{"formula": "GeSiN2O", "sg": "Cc", "xc": "r2SCAN+D3(BJ)", "remark": "doubtful: it includes the strain energy of another functional's geometry", "relative energy vs. Cm ordering [meV atom⁻¹]": 7.586}